First-principles data

r2SCAN predicts that Na3LaO2(O2) (P63/mmc) has a volume of 14.1 Å³/atom.